Simulation summary

Within r2SCAN+D3(BJ)-ATM+SOC, Ag2ZnGa2 (P-3m1) is found to have a formation energy of 0.06 eV/atom.

lanthanum ruthenium silicide (LaRuSi3) (I4mm, tetragonal) was studied in HSE06, where its formation energy equals -0.81 eV/atom.

LaYNiCu intermetallic (Amm2, orthorhombic) was studied in SCAN (remark: doubtful: it includes the strain energy of another functional's geometry), where its formation energy equals -0.31 eV/atom.

Within r2SCAN, Hg2AlGa3Se4 (Cm) is found to have a formation energy of -0.56 eV/atom.

AlPtS2 (R-3m) was studied in HSE06 (remark: doubtful: it includes the strain energy of another functional's geometry), where its formation energy equals -0.67 eV/atom.

Within vdW-DF3-opt1, Al2AsBi3In2 (P3m1, trigonal) is found to have a formation energy of -0.01 eV/atom.

Cu2LaO2Te2Y (P4mm, tetragonal) was studied in vdW-DF-cx (remark: doubtful: it includes the strain energy of another functional's geometry), where its formation energy equals -1.94 eV/atom.

Within SevenNet-l3i5 (machine-learned potential), barium zirconium lead oxide (Ba2ZrPbO6) (Fm-3m, cubic) is found to have a formation energy of -2.47 eV/atom.

Within revTPSS, Ti3Pd2 intermetallic (I4/mmm, tetragonal) is found to have a formation energy of -0.39 eV/atom.

Within PBEsol, Hf3TiSn8 (P422) is found to have a formation energy of -0.23 eV/atom.

Ti4CoP (I422) was studied in r2SCAN, where its formation energy equals -0.65 eV/atom.

Within PET-MAD-S 1.6+D3(BJ) (machine-learned potential), In7AlSb8 (F-43m) is found to have a formation energy of -0.20 eV/atom.